At the r2SCAN+rVV10 level, a free-standing (100) slab of tetragonal (P42/nmc) Hf₀.₅Zr₀.₅O₂ with 8 cation layers (indices based on a 3.6 × 3.6 × 5.2 Å unit cell, layered Hf/Zr ordering, 5 adsorbed H₂O per face, 37 Å² surface cell) (remark: not checked against measurements; it may have no barrier to the lower form; only metastable) shows a mean interplanar spacing of cation planes 1 and 2 over both film surfaces, indexed from each surface inwards of 1.678 Å, a mean interplanar spacing of cation planes 2 and 3 over both film surfaces, indexed from each surface inwards of 1.853 Å, a mean interplanar spacing of cation planes 3 and 4 over both film surfaces, indexed from each surface inwards of 1.752 Å and a mean interplanar spacing of cation planes 4 and 5 over both film surfaces, indexed from each surface inwards of 1.831 Å.
At the r2SCAN+rVV10 level, a suspended 4-cation-layer-thick TiO₂ membrane cut parallel to the (101) plane of anatase (I41/amd) (2×1 cell, 1 × (3 O replaced by 2 N) on each face per 39 Å² cell) (remark: not checked against measurements) shows a mean interplanar spacing of cation planes 1 and 2 over both film surfaces, indexed from each surface inwards of 3.459 Å and a mean interplanar spacing of cation planes 2 and 3 over both film surfaces, indexed from each surface inwards of 3.530 Å.